{"formula": "bare InN(10-10) surface", "case": "neutral Mg atom on In's site, 1.61 nm² cell", "xc": "RPBE//r2SCAN+rVV10", "remark": "r2SCAN+rVV10 missed its lab check; may include the trapping of the dopant's carrier", "segregation energy from the sixth atomic layer to the top atomic layer (negative if favourable) [eV]": -0.53, "segregation energy from the sixth atomic layer to the second atomic layer (negative if favourable) [eV]": 0.08, "segregation energy from the sixth atomic layer to the third atomic layer (negative if favourable) [eV]": -0.12, "segregation energy from the sixth atomic layer to the fourth atomic layer (negative if favourable) [eV]": 0.07}
{"formula": "4H-silicon carbide", "sg": "P63mc", "case": "nearest-neighbor F_{i}–F_{i} pair, 4H polytype, charge 0, C1 symmetry, atom: the defect's F nearest to C, with 1 C and 1 Si as neighbours", "xc": "r2SCAN meta-GGA", "bond angle C-F-Si [degrees]": 134}
{"formula": "Al2Y", "sg": "Fd-3m", "case": "0.2 at.% excess Y", "xc": "PBEsol + transition-state theory with r2SCAN vibrations", "remark": "the same calculation in r2SCAN missed its lab check on diffusion in compounds; a lower path may exist", "Arrhenius activation energy at 300 °C of the net-transport (not tracer) diffusivity of Y [eV]": 1.95, "log10 of the net-transport (not tracer) diffusivity of Y in cm²/s at 100 °C": -31.2, "log10 of the net-transport (not tracer) diffusivity of Y in cm²/s at 300 °C": -22.0, "log10 of the net-transport (not tracer) diffusivity of Y in cm²/s at 400 °C": -19.4}
{"formula": "Si (silicon)", "sg": "Fd-3m", "case": "periodically ordered alloy containing 1 B_Si per 32 Si lattice sites, neutral Si31B cell of symmetry I-43m, in tension along [111], other stresses relaxed", "xc": "r2SCAN meta-GGA", "volume change (at 1% tensile strain) [%]": 0.6, "volume change (at 2.5% tensile strain) [%]": 1.5, "volume change (at 5% tensile strain) [%]": 3.2, "volume change (at 7.5% tensile strain) [%]": 5.0, "volume change (at 10% tensile strain) [%]": 6.9, "volume change (at 12.5% tensile strain) [%]": 8.9}
{"formula": "Mo in place of one W atom in the top plane of the W(110) surface", "xc": "rev-vdW-DF2", "height of Mo above the clean surface's top atoms [Å]": 0.01, "displacement of Mo from the lattice site [Å]": 0.01, "distance from Mo to the nearest W [Å]": 2.69, "Bader charge of Mo [e]": 0.04, "largest displacement of a host atom [Å]": 0.01}
{"formula": "diffusion of the Ni vacancy along the coincidence interface of Si-terminated NiSi2(111) with Si-terminated 3C-SiC(111)", "case": "matched at 9:13 surface cells, rotated by 13.9°, SiC strained by 2.9% and 2.9%", "xc": "r2SCAN meta-GGA", "remark": "this method missed its lab check; an idealized interface", "migration barrier (along [-101]) [eV]": 1.86, "migration barrier (along [1-21]) [eV]": 1.86, "migration barrier in the easiest direction minus the bulk's [eV]": -0.37, "migration barrier in the easiest direction minus the bulk's, plus the segregation energy [eV]": -0.95}
{"formula": "Ir (iridium)", "sg": "Fm-3m", "case": "aluminum on the iridium sublattice at the γ_us configuration for (111) slip by 1/6[11-2]", "xc": "r2SCAN meta-GGA", "remark": "not checked against measurements", "segregation energy (on the site nearest the fault plane, negative if bound) [eV]": -0.081, "segregation energy (on the lowest site near the fault, negative if bound) [eV]": -0.103, "change in the fault energy per 1% of sites (estimated for a dilute random solution) [mJ/m²]": -6.5}
{"formula": "α-quartz silica", "sg": "P3221", "case": "nearest-neighbor F_{i}–N_{O} pair, charge +1, spin 1/2, about C1 symmetry, nucleus: Si with 3 O at 1.58 to 1.59 Å and 1 N at 1.85 Å, 1.85 Å from the atom with the most spin", "xc": "PBEsol on HSE06 geometries", "remark": "the isotropic part lacks core polarization", "isotropic ²⁹Si hyperfine coupling a [MHz]": 20.5, "axial ²⁹Si hyperfine coupling b (A∥ = a + 2b) [MHz]": 0.11}
{"formula": "BN", "sg": "F-43m", "case": "As on B's site", "xc": "DD-RSH-CAM", "distance from the As atom to its nearest neighbour, N (charge +2) [Å]": 1.72, "displacement of the As atom from the lattice site (charge +2) [Å]": 0.00, "distance from the As atom to its nearest neighbour, N (charge +1) [Å]": 1.76, "displacement of the As atom from the lattice site (charge +1) [Å]": 0.21, "distance from the As atom to its nearest neighbour, N (charge 0) [Å]": 1.79, "displacement of the As atom from the lattice site (charge 0) [Å]": 0.36}
{"formula": "aqueous cleavage of the Si-O bond of Si(CH(CH3)2)(OH)2-OSiH3 (a cluster model of a low-k film or a silane's monolayer) by water (helped by H3PO4)", "case": "3 further explicit waters, etchant at 1 mol/L, associative path", "xc": "ωB97M-V/SMD//B3LYP-D4", "remark": "this method missed its lab check", "Gibbs energy of the reactant complex relative to the separated reactants (25 °C) [kJ/mol]": 14.0, "Gibbs energy of the first transition state relative to the separated reactants (Si-O forms and H transfer, 25 °C) [kJ/mol]": 100.3, "Gibbs energy of the intermediate relative to the separated reactants (adduct, 25 °C) [kJ/mol]": 97.8, "Gibbs energy of the product complex relative to the separated reactants (25 °C) [kJ/mol]": 49.1}
{"formula": "a-Ta2O5 (4.7 OH/nm²)", "case": "tetrakis(dimethylamido)hafnium adsorbed on a full inhibitor layer of ethanol (bound by EtOH + OH* → C2H5O* + H2O; 4.7 per nm²), less one molecule per cell,, 1.27 nm² cell", "xc": "transition-state theory on optB88-vdW//r2SCAN+rVV10", "remark": "not checked against measurements; one patch of a glass that a learned potential made; the slab has a lower form; with estimated vibrations", "Arrhenius activation energy of molecular desorption (250 °C) [eV]": 1.75, "log10 of the rate constant of molecular desorption in s⁻¹ (150 °C)": 2.9, "log10 of the rate constant of molecular desorption in s⁻¹ (250 °C)": 6.9, "log10 of the rate constant of molecular desorption in s⁻¹ (350 °C)": 9.6}
{"formula": "Cl on As's site in free-standing monolayer arsenene (buckled honeycomb)", "xc": "r2SCAN+rVV10", "remark": "depends on the cell's size; the same atoms are lower as another defect; such values missed their lab check", "transition level above valence band (+1/0) [eV]": -0.25, "transition level below conduction band (+1/0) [eV]": 2.16, "transition level relative to the vacuum level (+1/0) [eV]": -5.91}
{"formula": "C-doped Ge (Fd-3m, 3.12 at.% substitutional C, 1.4×10²¹ cm⁻³)", "case": "periodic array of neutral dopants, at the undoped r2SCAN lattice, no spin-orbit coupling, conduction band edge taken at L", "xc": "HSE06 on r2SCAN geometries", "remark": "not checked against measurements", "shift of the valence band edge on doping (aligned at the host's cores) [eV]": -0.039, "spectral weight kept by the valence band edge [%]": 93, "share of the valence band edge on C [%]": 2.4, "shift of the conduction band edge on doping (aligned at the host's cores) [eV]": -0.158, "spectral weight kept by the conduction band edge [%]": 91, "share of the conduction band edge on C [%]": 2.3}
{"formula": "amorphous In-Ga-Zn-O (In:Ga:Zn = 1:1:4)", "case": "Zn atom (bonded to 4 O; 3.80 Å from the defect) at an O vacancy holding one H (charge -1; as H on metal; the missing O was bonded to 1 In, 1 Ga and 2 Zn; nearest metals Zn at 1.6 Å, In at 1.6 Å, Zn at 2.1 Å, Zn at 2.4 Å and Ga at 2.9 Å)", "xc": "r2SCAN meta-GGA", "remark": "such values missed their lab check; a learned potential made the glass; it may ionize in a larger cell; metals trap two of the electrons, and in HSE06 such forms are almost never as stable as charge +1", "quadrupole coupling C_Q of ⁶⁷Zn [MHz]": 19.1, "field-gradient asymmetry η": 0.88}
{"formula": "wurtzite GaN with 33.3% In on the cation sublattice", "case": "(0001) film at -2% biaxial strain, one quasi-random Ga32In16N48 cell", "xc": "r2SCAN meta-GGA", "remark": "not checked against measurements", "longitudinal sound speed along c at open circuit [km/s]": 7.43}
{"formula": "InGaZnO4 (amorphous)", "case": "O atom (bonded to 1 In, 1 Ga and 1 Zn at 1.81 to 2.21 Å), defect-free, quenched sample 4", "xc": "HSE06 on r2SCAN geometries", "remark": "such values missed their lab check; a learned potential made the glass", "quadrupole coupling C_Q of ¹⁷O [MHz]": 4.75}
{"formula": "amorphous Si3N4 with 4.3 NH2 and 4.3 NH per nm²", "case": "reaction [CH3O3S]* + MoO2Cl2 → Cl* + [CH3O3S]MoO2Cl at a full inhibitor layer of methanesulfonic acid (bound by MeSO3H + NH2* → CH3SO3* + NH3; 3.4 per nm²), less one molecule per cell,, 1.16 nm² cell, gas at 10 Pa", "xc": "transition-state theory on rev-vdW-DF2//r2SCAN+rVV10", "remark": "not checked against measurements; its edge-sharing tetrahedra may be unusually reactive; one patch of a glass that a learned potential made; the slab has a lower form; with estimated vibrations", "log10 of the net rate per site in s⁻¹, ignoring competing reactions (250 °C)": -15.0, "log10 of the net rate per site in s⁻¹, ignoring competing reactions (400 °C)": -11.9, "log10 of the net rate per site in s⁻¹, ignoring competing reactions (550 °C)": -9.9}
{"formula": "gaseous CF3CH2CF3", "case": "name: 1,1,1,3,3,3-hexafluoropropane", "xc": "ωB97M-V//ωB97X-D3(BJ)", "change in the cation's energy on relaxing from the neutral's geometry [eV]": -1.11}
{"formula": "amorphous In-Ga-Zn-O (In:Ga:Zn = 5:1:6)", "case": "O atom (bonded to 1 In and 3 Zn; 3.38 Å from the defect) at interstitial H (charge +1; as a hydroxyl; nearest metals Zn at 2.5 Å, Zn at 2.6 Å, In at 2.7 Å, In at 3.0 Å and Zn at 3.3 Å)", "xc": "r2SCAN meta-GGA", "remark": "such values missed their lab check; a learned potential made the glass", "quadrupole coupling C_Q of ¹⁷O [MHz]": 2.88, "field-gradient asymmetry η": 0.74}
{"formula": "CuAu-ordered AlGaAs2", "case": "point defect Zn_{i}, an ordered alloy, with the pure elements as reservoirs", "xc": "rev-vdW-DF2 with HSE06 band edges", "remark": "a lower state may be missing; not checked against measurements", "formation energy with Fermi level in mid gap [eV]": 2.28, "most stable charge with Fermi level in mid gap [e]": 1}
{"formula": "amorphous HfO2", "case": "reaction Hf-O + H2 → Hf-H + H-O of one molecule with one Hf-O bond, at one 2.2 Å bond picked as typical, with the attacked Hf bonded to 8 O, and the leaving O to 3 Hf at angles of 103° and 144° to the bond, at the transition state", "xc": "r2SCAN+rVV10", "remark": "a learned potential made the glass; other bonds change too; the attacked bond doesn't fully break; a higher saddle may lie on the way", "Bader charge of the attacked Hf [e]": 2.64, "Bader charge of the leaving O [e]": -1.29, "Bader charge of the molecule's attacking H [e]": -0.47, "Bader charge of the transferred H [e]": 0.44}
{"formula": "gas-phase reaction Ga(allyl) → Ga + allyl", "xc": "a collision-limit estimate on ωB97M(2)//PBE0-D3(BJ)", "remark": "not checked against measurements", "log10 of an upper bound on the high-pressure rate constant in s⁻¹ (200 °C)": -8.9, "log10 of an upper bound on the high-pressure rate constant in s⁻¹ (300 °C)": -4.5, "log10 of an upper bound on the high-pressure rate constant in s⁻¹ (400 °C)": -1.5}
{"formula": "clean Si(100)-p(2×2) with buckled dimers vs. amorphous SiO2 with 4.1 OH/nm²", "case": "initial uptake of PH3 with no inhibitor, precursor at 10 Pa", "xc": "transition-state theory on optB88-vdW//r2SCAN+rVV10 (no better than guessing on published processes)", "remark": "r2SCAN+rVV10 missed its lab check on sticking probabilities; first steps on ideal surfaces, not a film's selectivity; one patch of a glass that a learned potential made; the limits are for a further step that takes 1 s or no time; the slab has a lower form; this approach missed its lab check on selectivity; uptake on bare Si may be too low", "lower limit of log10 of the uptake rate on bare Si over that on SiO2 (400 °C)": 15.3, "lower limit of log10 of the uptake rate on bare Si over that on SiO2 (500 °C)": 11.6, "lower limit of log10 of the uptake rate on bare Si over that on SiO2 (600 °C)": 8.8, "upper limit of log10 of the uptake rate on bare Si over that on SiO2 (400 °C)": 21.1, "upper limit of log10 of the uptake rate on bare Si over that on SiO2 (500 °C)": 18.8, "upper limit of log10 of the uptake rate on bare Si over that on SiO2 (600 °C)": 17.0}
{"formula": "substitutional B on the Si site at the Σ3 (112)[1-10] symmetric tilt grain boundary in CoSi2 (fluorite structure)", "case": "one solute atom per 1.04 nm²", "xc": "GGA-PBEsol", "remark": "not checked against measurements; the fracture surfaces are metastable", "Rice-Wang change in the work of separation per solute atom (negative if embrittling) (solute at its most stable site on either fracture surface) [eV]": -0.34}